First-principles data

Q: What does SOGGA11 give for K2AgIrCl6 [P-3m1] (+1% uniaxial deformation along [1-100], cell otherwise fixed)?
A: The E_strain is -0.260 meV atom⁻¹ and the uniaxial tensile stress (negative in compression) is 0.207 GPa.

Task: estimate the PET-OMat-S (machine-learned potential) result for Nb10CoRh [C2/m] (ε_biax = +3% in the (100) plane, all other strains zero).
Answer: E_strain 36.92 meV atom⁻¹ and average in-plane normal stress (+ tensile, − compressive) 10.72 GPa

Task: estimate the PBEsol+U result for scheelite-type ScVO4 [I41/a] (+1.5% biaxial strain in the (001) plane, other dimensions held).
Answer: E_strain 5.653 meV atom⁻¹ and average in-plane normal stress (+ tensile, − compressive) 6.080 GPa

Q: What does WC give for K2AgSb [Cmcm] (-0.75% uniaxial strain along [100])?
A: The E_strain is 0.223 meV atom⁻¹ and the uniaxial tensile stress (negative in compression) is -0.289 GPa.